Calculated properties

Crystal & Space group & System & Functional & Remark & Result \\
\hline
otherwise H-covered Si(001)-2×1 & - & band of the twist of SiH2 bonded to Cl and Ge (one mode per cell) at the reacting site after the step SiH2Cl2(g) → SiH2Cl* + Cl* (at the two atoms of one dimer (bare Si and bare Ge)), 2.4 nm² cell & DFT (PBEsol) & the product may have lower forms & ω$_{harm}$ 656 cm^-1 \\
low-cristobalite SiO$_2$(101) (single-silanol coverage: 4.9 nm⁻²) & - & gain peak (mostly the bend of OH bonded to Hf and Si) in the infrared difference spectrum (after less before, reacting groups only, field normal to the surface, 20 cm-1 line width) of the step O-HfCl3* + N2H4 → O-HfCl2(NHNH2)* + HCl (earlier: HfCl4 binds at O-H and loses Cl as HCl), cell area 1.6 nm² & r2SCAN+rVV10 & such values missed their lab check in r2SCAN+rVV10; the product may have lower forms & ω$_{harm}$ 1061 cm^-1 \\
gaseous WF3⁻ & - & triplet, anion of: tungsten trifluoride & ωB97X-D3(BJ) & - & harmonic normal-mode frequency no. 1 of 6 counted from the lowest 117 cm^-1; harmonic normal-mode frequency no. 2 of 6 counted from the lowest 121 cm^-1; harmonic normal-mode frequency no. 3 of 6 counted from the lowest 150 cm^-1; harmonic normal-mode frequency no. 4 of 6 counted from the lowest 607 cm^-1; harmonic normal-mode frequency no. 5 of 6 counted from the lowest 607 cm^-1; harmonic normal-mode frequency no. 6 of 6 counted from the lowest 619 cm^-1 \\
β-Si$_3$N$_4$(0001) (NH$_2$: 6.0 nm⁻², NH: 6.0 nm⁻²) & - & band of the antisymmetric N-H stretch of hydrogen-bonded NH2 bonded to Si (one mode per cell) at the reacting site after the step N-H* + HfCp(NMe2)3 → N-Hf(C5H5)(NMe2)2* + HNMe2, cell area 1.5 nm² & DFT (PBEsol) & such values missed their lab check in r2SCAN+rVV10; the product may have lower forms & ω$_{harm}$ 3430 cm^-1 \\
4H-CSi & P6$_3$mc & Cl–H defect pair ($\mathrm{Cl_{C}}$–$\mathrm{H_{i}}$), 4H polytype, charge -1, C1 but nearly Cs symmetry, local vibrational mode: the 3rd highest of 3 & PBEsol at r2SCAN's lattice & - & harmonic vibrational wavenumber 1382 cm^-1 \\
uncovered (0001) face of ruthenium & - & band of the in-plane vibration of H bonded to three Ru (the higher in wavenumber of 2 such; one mode per cell) at the reacting site after the step H2O → OH* + H* (H2O dissociates at a bond to H), cell area 1.0 nm² & DFT (PBEsol) & such values missed their lab check in r2SCAN+rVV10; the product may have lower forms & ω$_{harm}$ 844 cm^-1 \\
hydroxylated monoclinic HfO2(-111), with 2.3 terminal OH and 2.3 bridging OH per nm² & - & band of the antisymmetric deformation of CH3 bonded to Si (6 modes per cell) at the reacting site after the step O-H* + SiMe3(NMe2) → O-SiMe3* + HNMe2, 1.3 nm² cell & DFT (PBEsol) & such values missed their lab check in r2SCAN+rVV10; the product may have lower forms & intensity-weighted harmonic frequency ΣI_iω_i/ΣI_i 1381 cm^-1 \\
GaN(10$\bar{1}$0) with 1 ML NH$_2$ atop surface Ga and 1 ML H atop surface N (one per site) & - & band of the antisymmetric Ga-N stretch of NH bonded to three Ga (mixed with the skeletal bend at NH bonded to three Ga; skeletal bend at Ga bonded to four N; 11 modes per cell), cell area 1.0 nm² & rev-vdW-DF2 & less sure, as it couples to atoms that were held & intensity-weighted harmonic frequency ΣI_iω_i/ΣI_i 567 cm^-1 \\
α-Ge & - & N–Si defect pair (NGe–SiGe), at the measured lattice, charge 0, Cs symmetry, local vibrational mode: the 3rd highest of 5, mainly a stretch of Ge-Si & HSE06 hybrid DFT & - & vibrational wavenumber in the harmonic approximation using a cell with 64 sites and a single k point 388 cm^-1 \\
dimerized 2×1 (100) surface of Si$_{0.5}$Ge$_{0.5}$ with one hydrogen atom chemisorbed on each dimer atom & - & band of the Ge-H stretch of GeH bonded to three Si (mixed with the Ge-H stretch of GeH bonded to Ge and two Si; one mode per cell), cell area 1.2 nm² & r2SCAN+rVV10 & one random arrangement of the alloy & ω$_{harm}$ 2067 cm^-1; anharmonic wavenumber estimated from a Morse potential 1985 cm^-1; ω$_{harm}$ (D in place of H) 1472 cm^-1 \\
hydroxylated monoclinic ZrO$_2$($\bar{1}$11) slab carrying 4.5 bridging OH groups per square nanometer & - & band of the bend of OH bonded to two Zr (the higher in wavenumber of 2 such; 5 modes per cell) at the reacting site before the step O-H* + HfCl4 → O-HfCl3* + HCl, cell area 1.3 nm² & rev-vdW-DF2 & such values missed their lab check in r2SCAN+rVV10 & intensity-weighted harmonic frequency ΣI_iω_i/ΣI_i 759 cm^-1 \\
corundum (Al$_2$O$_3$) & - & Mg–H defect pair ($\mathrm{Mg_{Al}}$–$\mathrm{H_{i}}$), charge 0, C1 symmetry, local vibrational mode: the 2nd highest of 3, a bend or wag of H across its bond to O & RPBE at r2SCAN's lattice & - & harmonic vibrational wavenumber 1346 cm^-1 \\
β-Ga2O3 & C2/m & Sn on Ga's site next to interstitial H, charge 0, at a 6-fold site of Ga, Cs symmetry, local vibrational mode: the highest of 3, an asymmetric Ga-H-Ga stretch & RPBE at r2SCAN's lattice & - & harmonic vibrational wavenumber 1641 cm^-1 \\
hydroxylated cubic bixbyite In$_2$O$_3$(111) at a bridging OH coverage of 3.4 per nm² & - & band of the O-H stretch of OH bonded to three In (one mode per cell) at the reacting site before the step O-H* + MoO2Cl2 → O-MoO2Cl* + HCl, cell area 1.8 nm² & rev-vdW-DF2 & such values missed their lab check in r2SCAN+rVV10 & ω$_{harm}$ 3653 cm^-1 \\
gaseous NbO(OH)⁺ & - & doublet, cation of: hydroxooxoniobium & ωB97X-D3(BJ) & - & harmonic normal-mode frequency no. 1 of 6 counted from the lowest 216 cm^-1; harmonic normal-mode frequency no. 2 of 6 counted from the lowest 437 cm^-1; harmonic normal-mode frequency no. 3 of 6 counted from the lowest 558 cm^-1; harmonic normal-mode frequency no. 4 of 6 counted from the lowest 813 cm^-1; harmonic normal-mode frequency no. 5 of 6 counted from the lowest 1120 cm^-1; harmonic normal-mode frequency no. 6 of 6 counted from the lowest 3844 cm^-1 \\
gaseous Co(O)H2⁻ & - & triplet, anion of: dihydridooxocobalt & ωB97X-D3(BJ) & a ground state's spin is unsure & harmonic normal-mode frequency no. 1 of 6 counted from the lowest 310 cm^-1; harmonic normal-mode frequency no. 2 of 6 counted from the lowest 388 cm^-1; harmonic normal-mode frequency no. 3 of 6 counted from the lowest 521 cm^-1; harmonic normal-mode frequency no. 4 of 6 counted from the lowest 906 cm^-1; harmonic normal-mode frequency no. 5 of 6 counted from the lowest 1544 cm^-1; harmonic normal-mode frequency no. 6 of 6 counted from the lowest 1918 cm^-1 \\
uncovered (111) face of copper & - & band of the C-C stretch of CH3 bonded to C (mixed with the rock of CH3 bonded to C; skeletal bend at S bonded to C and two Cu; one mode per cell) at the reacting site after the step EtSH → SEt* + H* (EtSH dissociates at a bond to H), cell area 0.9 nm² & rev-vdW-DF2 & such values missed their lab check in r2SCAN+rVV10; the product may have lower forms & ω$_{harm}$ 1031 cm^-1 \\
gaseous CoF(OH) & - & name: fluoro(hydroxo)cobalt & ωB97X-D3(BJ) & - & harmonic normal-mode frequency no. 1 of 6 counted from the lowest 133 cm^-1; harmonic normal-mode frequency no. 2 of 6 counted from the lowest 160 cm^-1; harmonic normal-mode frequency no. 3 of 6 counted from the lowest 592 cm^-1; harmonic normal-mode frequency no. 4 of 6 counted from the lowest 617 cm^-1; harmonic normal-mode frequency no. 5 of 6 counted from the lowest 761 cm^-1; harmonic normal-mode frequency no. 6 of 6 counted from the lowest 3931 cm^-1 \\
gaseous NHF & - & name: fluorohydridonitrogen & ωB97X-D3(BJ) & - & harmonic normal-mode frequency no. 1 of 3 counted from the lowest 1100 cm^-1; harmonic normal-mode frequency no. 2 of 3 counted from the lowest 1488 cm^-1; harmonic normal-mode frequency no. 3 of 3 counted from the lowest 3333 cm^-1 \\
gaseous LaBr3⁺ & - & doublet, cation of: lanthanum tribromide & ωB97X-D3(BJ) & - & harmonic normal-mode frequency no. 1 of 6 counted from the lowest 33 cm^-1; harmonic normal-mode frequency no. 2 of 6 counted from the lowest 41 cm^-1; harmonic normal-mode frequency no. 3 of 6 counted from the lowest 145 cm^-1; harmonic normal-mode frequency no. 4 of 6 counted from the lowest 172 cm^-1; harmonic normal-mode frequency no. 5 of 6 counted from the lowest 244 cm^-1; harmonic normal-mode frequency no. 6 of 6 counted from the lowest 283 cm^-1 \\